Q: What does r²SCAN give for Ca2Pt4AgSi3 [P-4m2]?
A: The calculated band gap including spin-orbit coupling is 0.00 eV.

Q: What does r²SCAN give for AlBa2CaSi2 [Ibam, #72]?
A: The logarithmic volume derivative of the magnetic moment is 2.81 and the inverse volume compressibility is 30.0 GPa.

Q: What does r²SCAN give for CrMnRu [Imma, #74]?
A: The calculated bandgap is 0.00 eV.

Q: What does r²SCAN give for Li5O4Sc [P2/m, #10]?
A: The n(Sc 3d) per atom summed over filled states is 1.3, the normalized first moment of the occupied Sc 3d projected density of states about the VBM is -2.18 eV, the n(O 2p) per atom summed over filled states is 5.3 and the normalized first moment of the occupied O 2p projected density of states about the VBM is -1.50 eV.

Q: What does r²SCAN+rVV10 give for C7H7N2NdO8 [P-1, #2]?
A: The n(Nd 5d) per atom summed over filled states is 1.1, the normalized first moment of the occupied Nd 5d projected density of states about the VBM is -3.34 eV, the n(C 2p) per atom summed over filled states is 2.3, the normalized first moment of the occupied C 2p projected density of states about the VBM is -5.56 eV, the n(O 2p) per atom summed over filled states is 4.7 and the normalized first moment of the occupied O 2p projected density of states about the VBM is -3.09 eV.

Task: estimate the r²SCAN+U result for O19Sr8V6 [C2, #5].
Answer: 44 component of the elastic stiffness tensor in Voigt notation 71.0 GPa, 55 component of the elastic stiffness tensor in Voigt notation 80.3 GPa, 66 component of the elastic stiffness tensor in Voigt notation 70.5 GPa, 15 component of the elastic stiffness tensor in Voigt notation 1.0 GPa, 25 component of the elastic stiffness tensor in Voigt notation 3.5 GPa and 35 component of the elastic stiffness tensor in Voigt notation 1.1 GPa

Q: What does r²SCAN with spin–orbit coupling give for Hf3Co2Si3 [Cmcm]?
A: The orbital moment of Co for c-axis magnetisation is 0.049 Bohr magnetons and the m_orb(Co) for M ∥ a is 0.053 Bohr magnetons.

Task: estimate the r²SCAN+rVV10 shifted to the HSE06 gap result for C6H14Bi2I8N2O4S2 [P21, #4].
Answer: n∞ 2.18, optical dielectric constant 4.77, 589 nm refractive index 2.35, birefringence Δn at long wavelengths 0.042, birefringence Δn at 589 nm 0.061 and Abbe value 8.6